DFT results

vdW-DF-cx run on AlInB₆N₆P₂ (#5) (remark: doubtful) finished: CBM effective mass = 0.74 m_e
DFT-HSE06 run on Ni₈N (#225) (remark: doubtful: it includes the strain energy of another functional's geometry) finished: E_f = 0.06 eV atom⁻¹